Task: estimate the MACE-MPA-0 (machine-learned potential) result for Pt₃Ta₂Ti₃ in Cmmm, No. 65.
Answer: bulk modulus K 185 GPa

Q: What does DFT-HSE06 give for GeLaRh in I4₁md, No. 109?
A: The average DOS within approximately ±0.2 eV of the Fermi level is 0.433 states/eV per atom.

Task: estimate the AM05 result for Ni₅Pt₃Sn₈ in C2/m, No. 12 (remark: doubtful: it includes the strain energy of another functional's geometry).
Answer: ΔH_f -0.4 eV atom⁻¹

Q: What does HISS+SOC give for the AgFeSc₂(110) surface in P4/mmm, No. 123 (4.4 Å slab) (remark: doubtful)?
A: The average DOS within approximately ±0.2 eV of the Fermi level is 0.838 states/eV per atom.

Q: What does DFT-PBEsol give for AsNSr₂Zn in P2₁/m, No. 11?
A: The ΔH_f is -0.9 eV atom⁻¹.

Q: What does DFT (LDA) give for antimony replacing germanium (Sb_Ge) in GeSe₈V₄ in F-43m, No. 216 (1 out of 4) (remark: doubtful: the result may owe much to the strain of another method's geometry)?
A: The average DOS within approximately ±0.4 eV of the Fermi level is 0.545 states/eV per atom, the near-E_F spin polarization is 37.11 %, the total magnetic moment per cell is 25.9 μ_B and the largest single-site spin moment (m_max) is 2.049 μ_B.

Q: What does DFT-HSE06 give for aluminum replacing mercury (Al_Hg) in HgK₂SiTe₄ in I-42m, No. 121 (1 out of 4)?
A: The calculated maximum gap around the Fermi energy is 1.310 eV and the calculated E_gap (HOMO-LUMO) is 0.000 eV.

Task: estimate the DFT-r2SCAN result for CoRh in P-3m1, No. 164.
Answer: volume per atom 13 Å³/atom

Task: estimate the DFT-HSE06 result for TaRu6Al5 in C2/m.
Answer: average DOS within approximately ±0.4 eV of the Fermi level 0.467 states/eV per atom

Q: What does WC give for a (110)-oriented film of IrMgZn (thickness ~9 Å, Cd replacing the outermost Mg atoms)?
A: The calculated bandgap is 0.0 eV.

Task: estimate the HISS result for bismuth replacing tin (Bi_Sn) in SnTa₃ in P4/mmm, No. 123 (1 out of 8).
Answer: average DOS within approximately ±0.4 eV of the Fermi level 0.526 states/eV per atom

Q: What does DFT-PBEsol give for La4B2O4N in Cm?
A: The avg. NN distance (N) is 1.483 Å and the avg. NN distance (O) is 1.741 Å.